{"formula": "ordered Ta0.75Nb0.25S1.75Se0.25", "sg": "#156", "case": "(0001) biaxial strain, ε = -3%", "xc": "PBE+D3(BJ)", "strain normal to the (0001) plane [%]": 1.121}
{"formula": "TaNbN2", "sg": "P-6m2", "case": "-1.2% biaxial strain in the (0001) plane", "xc": "PBEsol", "strain normal to the (0001) plane [%]": 0.458}
{"formula": "ordered Na0.5Li0.5Ta0.5Nb0.5O3", "sg": "#146", "case": "(0001) biaxial strain, ε = -1.6%", "xc": "PBE", "strain normal to the (0001) plane [%]": 1.013}
{"formula": "Zr5Al2C3", "sg": "#166", "case": "(0001) biaxial strain, ε = +0.5%", "xc": "PBEsol", "strain normal to the (0001) plane [%]": -0.285}
{"formula": "V2RuCoSi2", "sg": "#166", "case": "(0001) biaxial strain, ε = -0.5%", "xc": "PBEsol", "strain normal to the (0001) plane [%]": 0.598}
{"formula": "TaWN2", "sg": "P3m1", "case": "+1.6% biaxial strain in the (0001) plane", "xc": "PBE", "strain normal to the (0001) plane [%]": -1.421}
{"formula": "PdGeO2", "sg": "#166", "case": "(0001) biaxial strain, ε = +1.2%", "xc": "PBEsol", "strain normal to the (0001) plane [%]": -0.949}
{"formula": "PtCoO2 delafossite", "case": "(0001) biaxial strain, ε = -0.75%", "xc": "PBE", "strain normal to the (0001) plane [%]": 0.380}
{"formula": "NaNdS2", "sg": "R-3m", "case": "+0.5% biaxial strain in the (0001) plane", "xc": "PBE", "strain normal to the (0001) plane [%]": -0.402}
{"formula": "K5CuSb2", "sg": "#166", "case": "(0001) biaxial strain, ε = -1.2%", "xc": "PBEsol", "strain normal to the (0001) plane [%]": 0.227}
{"formula": "Sn2CGe", "sg": "P63mc", "case": "+2% biaxial strain in the (0001) plane", "xc": "PBEsol", "strain normal to the (0001) plane [%]": -0.947}
{"formula": "rhodium(III) oxide", "sg": "#167", "case": "(0001) biaxial strain, ε = +0.8%", "xc": "PBE", "strain normal to the (0001) plane [%]": -0.970}
{"formula": "hcp Re", "sg": "P63/mmc", "case": "+1.5% biaxial strain in the (0001) plane", "xc": "PBEsol", "strain normal to the (0001) plane [%]": -1.111}
{"formula": "Sc2Ge3Te6", "sg": "#160", "case": "(0001) biaxial strain, ε = +2%", "xc": "rev-vdW-DF2", "strain normal to the (0001) plane [%]": -1.963}
{"formula": "ordered In0.5Sc0.5N", "sg": "#156", "case": "(0001) biaxial strain, ε = -1%", "xc": "PBEsol", "strain normal to the (0001) plane [%]": 1.283}
{"formula": "Nb3CN2", "sg": "P-3m1", "case": "-2.4% biaxial strain in the (0001) plane", "xc": "PBEsol", "strain normal to the (0001) plane [%]": 2.617}